DFT results

We ran HSE06 on Cu substituting for Ni (site 1 of 2) in Hf2TiPd2Ni2Sb4 (space group P1) (1 in 6) and found that its substitution energy E_sub is 0.90 eV.

We ran vdW-DF-cx on the (110) surface plane of Sr₂InSn (space group Fm3̄m, no. 225) (5.6-Å-thick slab) (remark: doubtful: it includes the strain energy of another functional's geometry) and found that its specific surface energy is 0.64 J/m2.

When a neutral Bi-on-Te antisite (site 2 of 5) in Bi3SbSTe5 (space group Cm) (30-atom cell, from the pure elements) is calculated with HSE06+D3(BJ) (remark: doubtful: it includes the strain energy of another functional's geometry), the ΔE_f is 1.61 eV.

We ran vdW-DF3-opt2 on the (001) surface of Hf4VC5 (space group I4/mmm) (11.2 Å film) and found that its vacuum work function is 4.23 eV.

We ran PET-MAD-S 1.6 (machine-learned potential) on a neutral Ge-on-Au antisite (next to 6 Sb) in Au4GeSb3 (space group Pm-3m) (32-atom cell, from the pure elements) and found that its ΔE_f is 0.35 eV.

When the (101) surface plane of TiNi₂Si₃ (space group I4/mmm, no. 139) (11.0-Å-thick slab) is calculated with r²SCAN, the avg. NN distance r_NN is 2.274 angstrom, the film thickness (nucleus to nucleus) is 9.753 angstrom and the minimum interatomic distance is 2.135 angstrom.

We ran HSE06 on Rh₃Sn (space group Fmmm, no. 69) and found that its cell volume per atom is 14.9 Å³ per atom.

When CuHgSI (space group Pna21) is calculated with PET-OMat-S (machine-learned potential), the formation enthalpy is -0.26 eV per atom.

We ran HSEsol on a neutral W vacancy (V_W) (site 1 of 5) in W₅MoIr₅Cu (space group Pm, no. 6) (24-atom supercell) and found that its density of electronic states g(E) within roughly 0.4 eV on either side of the Fermi level is 0.573 states/eV per atom.

When ordered Hf₀.₇₅Zr₀.₂₅O₂ (space group P4̄2m, no. 111) is calculated with r²SCAN, the formation enthalpy is -3.74 eV per atom.

We ran r²SCAN on the (110) surface plane of ordered Mg₀.₅Zn₀.₅Ag (space group Fm3̄m, no. 225) (11.3-Å-thick slab) and found that its theoretical energy band gap is 0.00 eV.

When Ni at the Co position (Ni_Co) in L21 MnCo₂Al (12.5% Ni doping) is calculated with r²SCAN, the density of electronic states g(E) within roughly 0.4 eV on either side of the Fermi level is 0.495 states/eV per atom, the spin polarization around the Fermi energy is 42.37 %, the total magnetization of the cell is 17.15 μB and the largest local spin magnetic moment μ_spin is 2.883 μB.

When the (100) surface plane of MgZn₂S₂Se (space group Imm2, no. 44) (7.8-Å-thick slab) is calculated with r2SCAN+D3(BJ), the theoretical minimum direct band gap is 2.994 eV.

We ran HSE12 on the (100) surface plane of In₂AlAs₃ (space group C2, no. 5) (6.3-Å-thick slab) and found that its theoretical minimum direct band gap is 1.134 eV.

We ran HSE06 on W₂Ru₂Cu₃Ni (space group Fmmm, no. 69) and found that its density of electronic states g(E) within roughly 0.4 eV on either side of the Fermi level is 0.507 states/eV per atom, its isotropic shear modulus μ (Hill approximation) is 60.67 GPa, its E_Hill is 168.1 GPa, its Poisson's ratio (Voigt–Reuss–Hill average) is 0.385, its longitudinal wave velocity of the polycrystalline aggregate is 4.990 km/s and its S-wave velocity of the polycrystalline material is 2.155 km/s.

We ran TM on a neutral As vacancy in SrScAs (space group P4/nmm) (48-atom cell) and found that its density of electronic states g(E) within roughly 0.4 eV on either side of the Fermi level is 0.937 states/eV per atom.

When a neutral Au-on-Ga antisite (Au_Ga) (site 1 of 3) in Ni₄AuGa₃ (space group P4/mmm, no. 123) (32-atom host supercell, chemical potentials taken from the elemental phases) is calculated with MACE-MPA-0 (machine-learned potential), the ΔE_f is 0.94 eV.

We ran HSE06 on Mg₅Sc₄ (space group I4/mmm, no. 139) and found that its elastic tensor component C33 is 88.13 GPa, its elastic tensor component C44 is 44.47 GPa and its Poisson's ratio (Voigt–Reuss–Hill average) is 0.311.

When a neutral O interstitial defect (Oᵢ) in Ca₂Cu₃AlGe₄ (space group P4̄m2, no. 115) (30-atom supercell) is calculated with PBEsol, the density of electronic states g(E) within roughly 0.4 eV on either side of the Fermi level is 0.293 states/eV per atom.

When the (101̄0) surface plane of Li₃LaAs₂ (space group P3̄m1, no. 164) (18.7-Å-thick slab) is calculated with HSE06, the IP is 4.29 eV.

We ran HSE06 on Zr at the Ta position (Zr_Ta) (site 3 of 3) in Ta₃WO₆ (space group R3, no. 146) (substituted fraction x = 1/12) (remark: doubtful: the cells may differ in a second way, such as a distortion that only some of them made, so their differences needn't come from the stated change) and found that its density of electronic states g(E) within roughly 0.4 eV on either side of the Fermi level is 0.173 states/eV per atom.

When Hf₂TiVN₄ (space group R3̄m, no. 166) is calculated with PBEsol, the density of electronic states g(E) within roughly 0.4 eV on either side of the Fermi level is 0.488 states/eV per atom.

We ran HSE06 on Pt at the Ni position (Pt_Ni) in Hf₃Fe₂Ni (space group P4/mmm, no. 123) (substituted fraction x = 1/4) (remark: doubtful: the average over energy may be far from the value at the Fermi level itself, and can even change the other way) and found that its density of electronic states g(E) within roughly 0.4 eV on either side of the Fermi level is 0.423 states/eV per atom.

We ran HSE06 on the (112̄0) surface plane of Pd₂TeSe₆ (space group P3̄1m, no. 162) (13.4-Å-thick slab) and found that its electron affinity (EA) is 4.81 eV.

We ran SCAN+rVV10 on Sb substituting for Pb in alpha-PbO2 (space group Pbcn) (1 in 8) (remark: doubtful: it includes the strain energy of another functional's geometry) and found that its substitution energy E_sub is -2.93 eV.

We ran PBEsol+SOC on Ru₄Co₇Ni (space group P3m1, no. 156) and found that its density of electronic states g(E) within roughly 0.4 eV on either side of the Fermi level is 1.205 states/eV per atom, its largest local spin magnetic moment μ_spin is 1.703 μB and its maximum on-site orbital magnetic moment (absolute value) is 0.086 μB.

We ran HSE06 on a neutral Sr vacancy (V_Sr) in NaSrAs (space group F4̄3m, no. 216) (24-atom host supercell, chemical potentials taken from the elemental phases) (remark: doubtful: it includes the strain energy of another functional's geometry) and found that its ΔE_f is 4.62 eV.

We ran HSE06 on the (100) surface plane of Ti₂Ni₂CuAl₅ (space group P4/mbm, no. 127) (4.3-Å-thick slab) (remark: doubtful: it includes the strain energy of another functional's geometry) and found that its specific surface energy is 2.04 J/m2.

We ran r²SCAN on ordered Sn₀.₅Si₁.₅GeC (space group C2, no. 5) and found that its a-axis length is 11.04 angstrom, its lattice constant b is 5.087 angstrom and its unit cell dimension c is 5.171 angstrom.

We ran r²SCAN on BaMgPt₂Al (space group I4̄m2, no. 119) and found that its density of electronic states g(E) within roughly 0.2 eV on either side of the Fermi level is 0.430 states/eV per atom.

We ran LDA on the (100) surface of Ti2VSi2 (space group P4/mbm) (12.9 Å film) (remark: doubtful) and found that its vacuum work function is 4.29 eV.

We ran r²SCAN on a neutral S vacancy (V_S) (site 8 of 8) in ordered Mg₀.₂₅Zn₀.₇₅S (space group P3m1, no. 156) (48-atom host supercell, chemical potentials taken from the elemental phases) (remark: doubtful: it includes the strain energy of another functional's geometry) and found that its ΔE_f is 4.03 eV.